Simulation summary

[r2SCAN+rVV10] α-cristobalite SiO2(101) at a hydroxyl coverage of 4.9 nm⁻² (one OH per silanol Si), reaction Si-O-H* + SiH3(NiPr2) → Si-O-SiH3* + HNiPr2 (next cycle's ligand exchange; following O-H* + SiCl4 → O-SiCl3* + HCl and then O-SiCl3* + H2O → O-SiCl2(OH)* + HCl and then O-SiCl2(OH)* + H2O → O-SiCl(OH)2* + HCl and then O-SiCl(OH)2* + H2O → O-Si(OH)3* + HCl; the grafted Si is bonded to one O of the surface), 1.63 nm² cell (remark: the saddle covers only part of the step): change in the cell's outward dipole (at the transition state, from the surface before the step) = 0.60 e Å
[r2SCAN+rVV10] Ge(110):H (1 H per top Ge), etch step F2(g) → 2 F (together on the site's own Ge), with the surface's Ge-Ge (the named bond) and Ge-F parted, and Ge-F formed (the first reaction of F2 near the Ge-Ge back bond of (*Ge)(*GeH)2GeF), 1.36 nm² cell: change in the cell's outward dipole (with the products adsorbed, from the surface before the step) = -0.38 e Å
[r2SCAN+rVV10] (2×1) Si(100) with one hydrogen atom chemisorbed on each atom of the surface dimers, etch step H(g) → H (on the site's neighbour Si), with none of the surface's bonds parted, though Si-Si is stretched to 2.9 Å (the first reaction of H• near the C-Si back bond of (*Si)2(*SiH)CH; C in place of the reacting Si atom), 1.18 nm² cell: change in the cell's outward dipole (with the products adsorbed, from the surface before the step) = -0.06 e Å
[r2SCAN+rVV10] otherwise clean AlN(10-10) surface, reaction N2H4(g) + H* → N2H3* + H2(g) (exchange with a surface group; the molecule's H atom bonds to the surface group's H atom, and the rest of the molecule stays on the surface) at a surface Al atom, 1.23 nm² cell: change in the cell's outward dipole (after the step, with any gaseous product gone, from the surface before the step) = 0.35 e Å